Calculated properties

With r²SCAN, we obtain for an In atom (bonded to 5 O; 3.63 Å from the defect) at interstitial H (charge -1; as H on metal; nearest metals Zn at 1.7 Å, Zn at 1.8 Å, Ga at 3.3 Å, In at 3.5 Å and In at 3.6 Å) in low-density non-crystalline InGaZnO4 (mass density 5.24 g/cm³) (remark: not checked against measurements; a learned potential made the glass; usually not the lowest form at this charge; includes a lasting rearrangement of the glass; without the cell's charged background, about 0.2 eV higher per unit of positive charge; with the core hole its sign may differ) an initial-state chemical shift of the In 1s binding energy from its mean in the defect-free film of 0.80 eV and a change in the atom's initial-state In 1s binding energy on introducing the defect of 0.78 eV.